r²SCAN predicts that Br bound to the Hf vacancy in HfN (space group Fm$\bar{3}$m) (6 N and 4 Hf around the bromine atom) has a closest Br-N contact of 2.38 angstrom, a closest Br-Hf contact of 2.76 angstrom and a distance from Br to the nearest ideal Hf lattice site (vacant) of 0.41 angstrom.